DFT results

Q: What does hybrid DFT (HSE06) give for N replacing O, plus added H, near the interface of an amorphous SiO2 layer on amorphous InGaZnO4 (within non-crystalline InGaZnO4, 1.1 Å from interface no. 2) (remark: one site in one model; not checked against measurements)?
A: The binding energy (positive if bound) relative to interstitial H 6.0 Å into the amorphous InGaZnO4, Fermi level at the CBM of amorphous InGaZnO4 is 0.45 eV.